Simulation summary

crystal  symmetry  functional  result  measured
cubic intermetallic Lu2NiZn  No. 225  DFT (r2SCAN)  theoretical density 10.34 g/cm^3; formation energy ΔEcp relative to the most competing phases 34 meV per atom; atomization energy per atom 4.08 eV atom⁻¹; DOS at the Fermi level 0.49 per eV per atom  -
CuInSiO4  I-4  DFT (r2SCAN)  theoretical density 4.65 g/cm^3; formation energy ΔEcp relative to the most competing phases 204 meV per atom; atomization energy per atom 5.07 eV atom⁻¹; DOS at the Fermi level 0.13 per eV per atom  -
rhombohedral RbMg2GaF6 (rubidium magnesium gallium fluoride)  No. 160  DFT (r2SCAN)  theoretical density 4.02 g/cm^3; atomization energy per atom 4.44 eV atom⁻¹  -
Mg2PtBe  P63/mmc  DFT (r2SCAN)  theoretical density 6.50 g/cm^3; formation energy ΔEcp relative to the most competing phases 94 meV per atom; atomization energy per atom 3.75 eV atom⁻¹; DOS at the Fermi level 0.39 per eV per atom  -
monoclinic AsNaS2  No. 15  DFT (r2SCAN)  theoretical density 2.97 g/cm^3; formation energy ΔEcp relative to the most competing phases 19 meV per atom; atomization energy per atom 3.16 eV atom⁻¹  AsNaS2 (monoclinic, P21/c): density 2.86 g/cm³ (directly measured density)
rhombohedral TlPaO4 (thallium protactinium oxide)  No. 166  DFT-PBEsol  theoretical density 10.49 g/cm^3  -
orthorhombic K3NbWO7 (potassium niobium tungsten oxide)  No. 58  r2SCAN+rVV10  theoretical density 5.00 g/cm^3; formation energy ΔEcp relative to the most competing phases 21 meV per atom; atomization energy per atom 5.71 eV atom⁻¹  -
tetragonal intermetallic Zr2NbAu  No. 131  DFT (r2SCAN)  theoretical density 9.95 g/cm^3; formation energy ΔEcp relative to the most competing phases 49 meV per atom; atomization energy per atom 5.60 eV atom⁻¹; DOS at the Fermi level 0.54 per eV per atom  -
orthorhombic Ba2LaVO6 (barium lanthanum vanadium oxide)  No. 36  DFT (r2SCAN)  theoretical density 5.06 g/cm^3; formation energy ΔEcp relative to the most competing phases 39 meV per atom; atomization energy per atom 6.18 eV atom⁻¹  -
Y3Pd  Pnma  DFT (r2SCAN)  theoretical density 5.48 g/cm^3; formation energy ΔEcp relative to the most competing phases -12 meV per atom; atomization energy per atom 4.60 eV atom⁻¹; DOS at the Fermi level 0.92 per eV per atom  -
rhombohedral B4FKO6  No. 146  DFT (r2SCAN)  theoretical density 1.64 g/cm^3; formation energy ΔEcp relative to the most competing phases 22 meV per atom; atomization energy per atom 6.27 eV atom⁻¹  -
rhombohedral Ge2Se3Zn  No. 160  r2SCAN+rVV10  theoretical density 5.37 g/cm^3; formation energy ΔEcp relative to the most competing phases 75 meV per atom; atomization energy per atom 3.35 eV atom⁻¹  -
tetragonal intermetallic Ta2AuBe2  No. 127  DFT (r2SCAN)  theoretical density 14.15 g/cm^3; formation energy ΔEcp relative to the most competing phases -26 meV per atom; atomization energy per atom 5.63 eV atom⁻¹; DOS at the Fermi level 0.32 per eV per atom  -
rhombohedral Ca4PtO6 (calcium platinum oxide)  No. 167  DFT (r2SCAN)  theoretical density 5.34 g/cm^3; formation energy ΔEcp relative to the most competing phases 5 meV per atom; atomization energy per atom 5.40 eV atom⁻¹  -
tetragonal Cl2Pt2Se  No. 119  DFT (r2SCAN)  theoretical density 7.76 g/cm^3; formation energy ΔEcp relative to the most competing phases -37 meV per atom  -
tetragonal intermetallic CsPd2Bi2  No. 139  r2SCAN+rVV10  theoretical density 8.41 g/cm^3; atomization energy per atom 3.28 eV atom⁻¹; DOS at the Fermi level 0.569 per eV per atom  -
D023 TiAl3  I4/mmm  DFT (r2SCAN)  theoretical density 3.44 g/cm^3; formation energy ΔEcp relative to the most competing phases -69 meV per atom; atomization energy per atom 4.31 eV atom⁻¹; DOS at the Fermi level 0.32 per eV per atom  TiAl3 (D0_22, I4/mmm): density 3.369 g/cm³
rhombohedral intermetallic LiPd  No. 166  DFT (r2SCAN)  theoretical density 6.86 g/cm^3; formation energy ΔEcp relative to the most competing phases -47 meV per atom; atomization energy per atom 3.25 eV atom⁻¹; DOS at the Fermi level 0.27 per eV per atom  -
tetragonal intermetallic LaAlPb  No. 109  DFT (r2SCAN)  theoretical density 7.33 g/cm^3; atomization energy per atom 3.96 eV atom⁻¹; DOS at the Fermi level 0.289 per eV per atom  -
MgNiF4  Cmmm  DFT (r2SCAN)  theoretical density 4.01 g/cm^3; formation energy ΔEcp relative to the most competing phases 5 meV per atom; atomization energy per atom 4.69 eV atom⁻¹  -
Sc2CBr  P63/mmc  DFT (r2SCAN)  theoretical density 4.45 g/cm^3; atomization energy per atom 5.44 eV atom⁻¹; DOS at the Fermi level 0.566 per eV per atom  -
Y3Sc2Ge3  P63/mcm  DFT (r2SCAN)  theoretical density 5.19 g/cm^3; atomization energy per atom 4.93 eV atom⁻¹; DOS at the Fermi level 0.481 per eV per atom  -
tetragonal SmAgTiO4 (samarium silver titanium oxide)  No. 113  DFT (r2SCAN)  theoretical density 6.84 g/cm^3; formation energy ΔEcp relative to the most competing phases 72 meV per atom  -
orthorhombic LiBeN (lithium beryllium nitride)  No. 57  rev-vdW-DF2  theoretical density 2.29 g/cm^3  -